Computed values

formula & space group & system & theory & density of electronic states g(E) within roughly 0.4 eV on either side of the Fermi level [states/eV per atom] \\
\hline
Mg14AgSb & P-6m2, #187 & neutral Mg self-interstitial (Mg_i), calculated in a cell of 32 atoms & DFT (PBEsol) & 0.383 \\